titanium tantalum aluminum carbide Ti3Ta3Al2C4 in P-3m1, molybdenum dopant on a tantalum site (6-fold site), 1 in every 12 substituted by DFT-PBE => DOS within ~0.4 eV of EF 0.300 states/eV per atom
titanium molybdenum sulfide TiMoS4 in Cm, two-dimensional crystal, 1-layer-thick film by DFT (LDA) => cleavage energy 0.4 J/m2
CsRbSnBr2Cl4 in I-4m2 by DFT-HSE06 => theoretical band gap Eg 3.2 eV
cadmium zinc tin oxide CdZnSnO4 in Imma, neutral zinc monovacancy, 28-site supercell by DFT-PBEsol => cell spin magnetic moment 1.999 μ_B, largest single-site spin moment (m_max) 0.294 μ_B